First-principles data

Crystal  Symmetry  System  Theory  Remark  Surface formation energy [J/m^2]  measured
MnFe2Co  P4mm, #99  (110) surface plane, film thickness 8.0 Å  rev-vdW-DF2  doubtful: it includes the strain energy of another functional's geometry  2.86  -
HfZrSe4  I-4m2  (100) surface, 5.3 Å film  PBEsol  -  0.28  -
rock-salt ScN  Fm-3m  (001) surface, 9.0 Å film  rev-vdW-DF2  doubtful: it includes the strain energy of another functional's geometry  1.50  -
MgZnO2  P4/mmm, #123  (110) surface plane, film thickness 8.5 Å  MACE-MPA-0 (machine-learned potential)  -  0.68  -
Lu2AlGaB8  Amm2, #38  (010) surface plane, film thickness 4.6 Å  PET-OMAD-S (machine-learned potential)  -  2.43  -
germanium oxide  I41/amd, #141  (001) surface plane, film thickness 11.4 Å  PET-OMAD-S (machine-learned potential)  -  1.83  -
galena (PbS)  Fm-3m  (110) surface, 10.4 Å film  r2SCAN  doubtful: it includes the strain energy of another functional's geometry  0.55  -
Mg2ZnO3  P-3m1  (10-10) surface, 7.7 Å film  PBEsol  doubtful: it includes the strain energy of another functional's geometry  3.13  -
ZrAgZnC2  I-4m2  (100) surface, 4.1 Å film  PBE  -  0.86  -
SnHfGe2  R3m, #160  (11-20) surface plane, film thickness 4.3 Å  PBE  doubtful: the cells may differ in a second way, such as a distortion that only some of them made, so their differences needn't come from the stated change  0.50  -
HfMoCN  P3m1, #156  (11-20) surface plane, film thickness 8.8 Å  LDA  -  3.14  -
PbCdTe2  R-3m, #166  (11-20) surface plane, film thickness 4.4 Å  r²SCAN+SOC  doubtful: it includes the strain energy of another functional's geometry  0.12  -
RuIr  P-6m2, #187  (11-20) surface plane, film thickness 9.6 Å  MACE-MPA-0 (machine-learned potential)  -  3.15  -
Na4H3F  P4/mmm, #123  (110) surface plane, film thickness 7.2 Å  PBE  -  0.21  -
Cd4ZnTe5  Imm2, #44  (100) surface plane, film thickness 4.6 Å  r2SCAN  doubtful: it includes the strain energy of another functional's geometry  0.23  -
zirconium titanate  C2/m, #12  (100) surface plane, film thickness 5.1 Å  rigid-ion Morse (force field)  -  1.63  -
IrCoSi2  P21, #4  (001) surface plane, film thickness 4.6 Å  SevenNet-0 (machine-learned potential)  -  0.81  -
InGaNSb  P3m1, #156  (11-20) surface plane, film thickness 3.9 Å  PBEsol  -  0.25  -
antimony tritelluride  Immm, #71  (100) surface plane, film thickness 8.6 Å  LDA  doubtful: it includes the strain energy of another functional's geometry  0.38  -
MoGeSi  I4mm  (110) surface, 9.3 Å film  PBE  -  1.89  -
Pb5S3Se2  R-3m  (11-20) surface, 8.5 Å film  PET-OMAD-S (machine-learned potential)  -  0.34  -
L12 TiPt3  Pm-3m, #221  (111) surface plane, film thickness 6.8 Å  r2SCAN  -  1.99  -
rock-salt barium monoxide  -  (001) surface plane, film thickness 13.7 Å  r2SCAN  -  0.41  -
stishovite (silicon dioxide)  P42/mnm, #136  (100) surface plane, film thickness 8.4 Å  PBEsol  -  1.29  SiO2 (amorphous): mean surface energy 0.26 J/m² (296 K, total surface energy (enthalpy), heat of solution)